Computed values

formula, space group, functional, bulk elastic modulus [GPa]
cubic La2Mn2O7, Fd-3m, GGA-PBEsol, 189